First-principles data

formula & space group & functional & remark & theoretical E_gap [eV] \\
\hline
PtO₂N₂ & No. 166 & r²SCAN+rVV10 & - & 2.0 \\
Tl₃Sb₂AsTe₆ & No. 12 & r²SCAN+rVV10 & - & 0.3 \\
La4SnSiTe2 & P2/m & r²SCAN+rVV10 & - & 0.0 \\
Hf₃Ni₂Rh₂As₄ & No. 6 & HSE06 & - & 0.0 \\
Tl₃Np₃TiS₈ & No. 166 & HSE06 & - & 0.2 \\
HoInSe₂ & No. 166 & HSE06 & 4f levels left out & 1.1 \\
C₄H₂N₃S₂ & No. 2 & HSE06 & - & 0.9 \\
C₅H₆N₃Br & No. 2 & HSE06 & - & 3.8 \\
ScTi₄Ni₅ & No. 123 & r2SCAN & - & 0.0 \\
Sr₄InP & No. 15 & HSE06 & - & 0.0 \\
Hg₃CrO₂F₆ & No. 166 & HSE06 & - & 1.1 \\
LiHfF₅ & No. 15 & r2SCAN & - & 7.7 \\
KCu(CO₃)₂ & No. 148 & r2SCAN & - & 1.1 \\
Cs2CdFe(CN)6 & Fm-3m & r2SCAN & - & 4.7 \\
LiFe(SO₄)(OH) & No. 14 & HSE06 & - & 4.2 \\
Rb3Br2Cl & Immm & r²SCAN+rVV10 & - & 5.0 \\